{"compound": "the gas-phase dissociative electron attachment e⁻ + CF3CH2OH → OCH2CF3 + H⁻", "system": "parent molecule: 2,2,2-trifluoroethanol", "method": "CCSD(T)//ωB97X-D3(BJ)", "remark": "not checked against measurements", "thermochemical threshold energy at 0 K [eV]": 3.83}
{"compound": "gas-phase dissociation SiMe2Et → SiMeEt + CH3", "method": "ωB97M-V//ωB97X-D3(BJ)", "remark": "not checked against measurements", "bond dissociation energy at 0 K [eV]": 2.56}
{"compound": "β-Si3N4(0001) with 6.0 F and 6.0 NH per nm² and adsorbed XeF2", "system": "coverage 0.67 per nm², reacted: split into Xe (unbound) and 2 × F (on Si), 2 Xe-F bonds opened", "method": "r²SCAN+rVV10", "remark": "not checked against measurements; other products may be lower", "reactive adsorption energy from the gas (negative if exothermic) [eV]": -0.95}
{"compound": "α-AlF3 (11-20)", "system": "reaction Al* + F* + Hacac(g) → Al(acac)* + HF(g) at a top Al atom (originally bonded to 5 F), periodic surface cell, 1.39 nm² in area", "method": "rev-vdW-DF2//r²SCAN+rVV10", "remark": "not checked against measurements", "reaction energy of the ligand's uptake [eV]": -1.31}
{"compound": "gas-phase reaction Nb(NtBu)H(NEt2)2 → Nb(NtBu)(NEt2) + HNEt2", "method": "transition-state theory on r²SCAN-D4//PBE0-D3(BJ)", "remark": "not checked against measurements; the saddle lies below the separated products; a ground state's spin is unsure; the products need a change of spin", "log10 of the high-pressure rate constant in s⁻¹ (200 °C)": -12.0, "log10 of the high-pressure rate constant in s⁻¹ (300 °C)": -6.5, "log10 of the high-pressure rate constant in s⁻¹ (400 °C)": -3.6}
{"compound": "B-Ta2O5", "space_group": "C2/c", "system": "interstitial Cr", "method": "r²SCAN with HSE06 band edges", "remark": "a lower state may be missing; a further charge may be stable", "lowest stable charge [e]": 0.00}
{"compound": "α-cristobalite SiO2(101) with 4.9 single silanols per nm²", "system": "reaction O-Hf(NEtMe)3* + H2O + H2O → O-Hf(NEtMe)2(OH)* + HNEtMe + H2O (co-reactant's ligand exchange; following O-H* + Hf(NEtMe)4 → O-Hf(NEtMe)3* + HNEtMe; the grafted Hf is bonded to one O and one OH of the surface), 1.63 nm² cell", "method": "transition-state theory on rev-vdW-DF2//r²SCAN+rVV10", "remark": "r2SCAN+rVV10 missed its lab check on barriers; the products lie above the transition state", "log10 of the rate constant of crossing the barrier in s⁻¹ (from the adsorbed state, 100 °C)": 7.5, "log10 of the rate constant of crossing the barrier in s⁻¹ (from the adsorbed state, 200 °C)": 8.3, "log10 of the rate constant of crossing the barrier in s⁻¹ (from the adsorbed state, 300 °C)": 8.8, "log10 of the rate constant of crossing the barrier in s⁻¹ (from the adsorbed state, 400 °C)": 9.1}
{"compound": "4H-silicon carbide", "system": "P_C, 4H polytype, charge +1, C3v symmetry, atom: the defect's P, with 4 Si as neighbours", "method": "DFT-r2SCAN", "single-atom (Einstein) wavenumber (stiffest axis, with all other atoms held) [cm-1]": 488, "single-atom (Einstein) wavenumber (middle axis, with all other atoms held) [cm-1]": 483, "single-atom (Einstein) wavenumber (softest axis, with all other atoms held) [cm-1]": 481}
{"compound": "pristine Mo(110)", "system": "MoO2Cl2 adsorbed on a full inhibitor layer of CF3COOH (bound by CF3COOH → C2OF3* + O* + ½ H2; 3.9 per nm²), less one molecule per cell,, surface cell area 1.54 nm², p = 10 Pa", "method": "transition-state theory on r²SCAN+rVV10", "remark": "not checked against measurements; with estimated vibrations", "log10 of the equilibrium fractional coverage by the intact molecule, ignoring reactions (400 °C)": 0.0}
{"compound": "fifth intermediate in the aqueous cleavage of the Ge-O bond of GeCl3-OGeH3 (a cluster model of GeO2) by H2O2 (keeping its O-O bond)", "system": "3 further explicit waters, etchant at 1 mol/L, associative path; at this point: adduct", "method": "ωB97M-V/SMD//B3LYP-D4", "Ge-O Wiberg bond order (bond to the leaving group)": 0.38, "intrinsic atomic orbital charge on the central Ge [e]": 1.28, "intrinsic atomic orbital charge on the leaving O [e]": -0.75}
{"compound": "oxygen vacancy (V_O) close to the interface between amorphous SiO2 and amorphous InGaZnO4", "system": "5.6 Å from interface 1 in a-SiO2, coordinated by 2 Si", "method": "DFT-HSE06", "remark": "one site in one model; not converged with the cell's size; this method missed its lab check", "effective correlation energy U (charge +1) [eV]": 0.18}
{"compound": "W(110) surface covered by half a monolayer of oxygen on triply coordinated sites in a (2×1) pattern", "system": "reaction BuSH → SBu* + H* (by S-H scission, on the surface's metal atoms; BuSH = butanethiol), 1.13 nm² of surface per supercell", "method": "r²SCAN+rVV10", "S-H distance at the transition state (a bond that the reaction breaks) [Å]": 1.48, "lower bound on the transition state's imaginary frequency [cm-1]": 545, "zero-point correction to the transition-state energy (relative to the separated reactants) [eV]": -0.07}
{"compound": "amorphous InGaZnO4", "system": "In atom (bonded to 6 O at 2.12 to 2.30 Å), defect-free quenched configuration #2", "method": "DFT-r2SCAN", "remark": "such values missed their lab check, which had only other elements; a learned potential made the glass", "quadrupole coupling C_Q of ¹¹⁵In [MHz]": 114, "field-gradient asymmetry η": 0.64}
{"compound": "isolated titanium adatom on the (111) surface of copper subjected to 1.5% tensile biaxial strain", "method": "DFT-PBEsol", "remark": "the same calculation in r2SCAN+rVV10 missed its lab check on metal adatoms", "adsorption energy from the free atom (negative if bound) [eV]": -3.868}
{"compound": "HCl on Cl-precovered Ir(111) (6.8 Cl/nm²)", "system": "slab area 1.03 × 10⁻¹⁴ cm² per cell", "method": "RPBE//rev-vdW-DF2", "remark": "the same calculation in rev-vdW-DF2 missed its lab check on clean surfaces; an adsorbed state may be short-lived", "adsorption energy (negative if bound) [eV]": 0.04}
{"compound": "the reaction Al(CH3CH(CH2)CH3)2(Cp)* → Al(CH3CH(CH2)CH3)2* + (Cp)* on Al-terminated θ-CuAl2(001)", "method": "RPBE//rev-vdW-DF2", "remark": "this method puts whole depositions too far uphill", "reaction energy (each species adsorbed separately) [eV]": -0.65}
{"compound": "Si0.5Ge0.5(100)-(2×1), with one Cl on each dimer atom", "system": "SiH4 adsorbed, 1.22 nm² cell, gas at 10 Pa", "method": "transition-state theory on HSE06-D3(BJ)//r²SCAN+rVV10", "remark": "not checked against measurements; one random arrangement of the alloy", "log10 of the equilibrium fractional coverage by the intact molecule, ignoring reactions (250 °C)": -7.7}
{"compound": "Si-doped Σ5 (001) twist grain boundary in fcc Rh", "system": "most energetically favourable site, 1 impurity atom per 0.72 nm²", "method": "DFT-r2SCAN", "shortest Si-Rh distance from the solute [Å]": 2.34, "Bader charge of the Si solute [e]": 0.86, "Voronoi volume of the Si solute [Å³]": 13.4}
{"compound": "free pair of neutral argon atoms", "system": "lowest state found, classical two-body scattering using the repulsive portion of V(R), COM collision energy", "method": "scalar-relativistic LDA", "remark": "the same calculation in r2SCAN missed its lab check on noble gases' repulsion below 80 eV", "momentum-transfer cross section (at 100 eV) [Å²]": 3.64, "momentum-transfer cross section (at 300 eV) [Å²]": 2.03, "momentum-transfer cross section (at 1000 eV) [Å²]": 0.888, "momentum-transfer cross section (at 3000 eV) [Å²]": 0.382}
{"compound": "gas-phase dissociative ionization e⁻ + Si(NEtMe)(OMe)3 → Si(NEtMe)(OMe)2 + OCH3⁺ (rearranged) + 2 e⁻", "method": "r²SCAN-D4//ωB97X-D3(BJ)", "remark": "not checked against measurements", "thermochemical threshold energy at 0 K [eV]": 12.32}
{"compound": "the aqueous cleavage of the Si-Si bond of SiH3-SiH3 (a cluster model of silicon) by NH3", "system": "3 further explicit waters, etchant at 1 mol/L, direct path with no adduct", "method": "LC-ωPBE-D3(BJ)/SMD//B3LYP-D4", "remark": "this method missed its lab check", "Gibbs energy barrier at 25 °C (largest rise from the reactants or any minimum reached first) [kJ/mol]": 153.4, "log10 of the Eyring rate per bond in s⁻¹ (25 °C, 1 mol/L of etchant)": -14.1}
{"compound": "a-InGaO (In:Ga = 3:1)", "system": "O atom (bonded to 3 In and 1 Ga at 1.87 to 2.24 Å), defect-free quenched configuration #2", "method": "DFT-r2SCAN", "remark": "such values missed their lab check; a learned potential made the glass", "quadrupole coupling C_Q of ¹⁷O [MHz]": -2.54, "field-gradient asymmetry η": 0.82}
{"compound": "O vacancy near an interface of the Hf0.5Zr0.5O2/SiO2/Si(001) stack", "system": "3.7 Å into the amorphous Hf0.5Zr0.5O2 from interface 3, the second interface of SiO2 with Hf0.5Zr0.5O2, at a site bonded to 2 Hf + 1 Zr", "method": "DFT-HSE06", "remark": "one site in one model; shallow levels aren't counted; a lower structure may be missing", "stable charge with the Fermi level at the VBM of Si [e]": 2, "stable charge with the Fermi level at the CBM of Si [e]": 0.00}
{"compound": "hydroxyl-covered monoclinic HfO2(-111) with OH densities of 2.3 nm⁻² (terminal) and 2.3 nm⁻² (bridging)", "system": "Cl atom (bonded to H, and to Hf of the surface; donating an H bond to O) of intact adsorbed HCl, adsorbed at an areal density of 0.76/nm²", "method": "PBEsol ΔSCF on r²SCAN+rVV10 geometries", "remark": "its lab check passed, but had no case like this; at best metastable, as a reacted form is lower", "core-level Cl 2p3/2 binding energy (from the vacuum level of the adsorbate-free surface, calibrated to one measured line) [eV]": 205.45}
{"compound": "β-phase Ga2O3 (C2/m) doped on Ga sites to Zr/(Zr + Ga) = 2.5 at.% (9.5×10²⁰ Zr atoms/cm³)", "system": "charge-neutral periodic doping, site bonded to 6 oxygen atoms, cell fixed to the undoped r2SCAN lattice, no spin-orbit interaction", "method": "DFT-r2SCAN", "remark": "the same calculation in HSE06 missed its lab check", "calculated change in the band gap (undoped host with as many electrons in jellium) [eV]": -0.012, "rise of the absorption edge (undoped host with as many electrons in jellium) [eV]": 1.039, "optical effective mass (undoped host with as many electrons in jellium) [m_e]": 0.425, "unscreened plasma energy (undoped host with as many electrons in jellium) [eV]": 1.76}
{"compound": "the gas-phase abstraction Ir(MeCp)(cod) + CH3 → Ir(cyclo[C(CH2)CHCHCHCH])(cod) + CH4", "system": "cod: 1,5-cyclooctadiene", "method": "ωB97X-D3(BJ)", "C-H distance (reacting bond in the first reactant) [Å]": 1.10, "C-H Mayer bond order (reacting bond in the first reactant)": 0.96, "Hirshfeld charge on the Ir in the first reactant [e]": 0.19, "Hirshfeld charge on the C at the reaction site in the first reactant [e]": -0.11}
{"compound": "the Ni vacancy on Al/Ni-terminated CsCl-type NiAl(110)", "system": "ideal cut", "method": "DFT-r2SCAN", "remark": "this method missed its lab check on pure metals' adatoms", "migration barrier (along [001]) [eV]": 2.16, "activation energy of diffusion, formation plus migration (along [001], stoichiometric crystal at 300 °C) [eV]": 2.89, "migration barrier (across [001]) [eV]": 1.90, "activation energy of diffusion, formation plus migration (across [001], stoichiometric crystal at 300 °C) [eV]": 2.63}
{"compound": "insertion channel of the gas-phase SiH2 + CoCl2 reaction leading to Co(SiH2Cl)Cl", "method": "r²SCAN-D4//ωB97X-D3(BJ)", "remark": "the same calculation in ωB97M-V missed its lab check on transition metals' reaction enthalpies; the bond is only partly broken in the product", "reaction enthalpy at 298 K [kJ/mol]": -203.9}
{"compound": "t-zirconium dioxide", "system": "vanadium substitutional on Zr", "method": "DD-RSH-CAM", "distance from the V atom to its nearest neighbour, O (charge -2) [Å]": 2.11, "displacement of the V atom from the lattice site (charge -2) [Å]": 0.29, "distance from the V atom to its nearest neighbour, O (charge -3) [Å]": 2.04, "displacement of the V atom from the lattice site (charge -3) [Å]": 0.28}
{"compound": "isolated system of one neutral magnesium atom and one neutral silicon atom", "system": "lowest state found, E(AB) − E(A) − E(B)", "method": "scalar-relativistic Hartree-Fock", "remark": "not checked against measurements", "interaction energy (0.1 Å apart) [eV]": 12426.8, "interaction energy (0.125 Å apart) [eV]": 8729.2, "interaction energy (0.15 Å apart) [eV]": 6445.8, "interaction energy (0.2 Å apart) [eV]": 3815.4, "interaction energy (0.25 Å apart) [eV]": 2405.8, "interaction energy (0.3 Å apart) [eV]": 1597.7}
{"compound": "borophosphosilicate glass with a 3:2:14 molar ratio of boron to phosphorus to silicon (model composition Si28B6P4O75)", "system": "reaction P-O + H2 → P-H + H-O of one molecule with one P-O bond, at one 1.58 Å bond of the attacked PO4 unit, selected for low transition-state energy, the leaving O bridging 1 P and 1 Si at an angle of 122°", "method": "r²SCAN on r²SCAN+rVV10 geometries", "remark": "the same calculation in r2SCAN+rVV10 missed its lab check on reaction energies; the glass is a bond-switching model; includes a settling of the glass itself", "reaction energy (from the free gas and the empty glass, negative if favourable) [eV]": 0.10}
{"compound": "gaseous TiF(NH3)", "system": "name: amminefluorotitanium", "method": "B2GP-PLYP-D3(BJ)//ωB97X-D3(BJ)", "remark": "not checked against measurements; spin-contaminated", "anion vertical detachment energy [eV]": 0.49}